LDA run on ordered In₀.₇₅Ga₀.₂₅N (P3m1), cell parameters taken from In₃ScN₄ finished: lowest optical phonon frequency at Γ (imaginary shown as negative) = 68.11 cm-1
PBE run on diamond (carbon), ε_biax = -1.5% in the (001) plane, all other strains zero finished: lowest optical phonon frequency at Γ (imaginary shown as negative) = 1324 cm-1, ε_∞ (isotropic average) = 5.813, isotropically averaged refractive index n(λ → ∞) = 2.411; vs measured: unstrained C (diamond, Fd-3m): electronic permittivity = 5.7, refractive index = 2.4 (293 K)